Simulation summary

MgSnGe2O4, sheet by PBEsol (remark: doubtful: the cell and its end members may not have kept one structure) => ΔE$_{mix}$ vs. isostructural 2D MgSn$_{3}$O$_{4}$ and 2D MgGe$_{3}$O$_{4}$ -2.513 meV per atom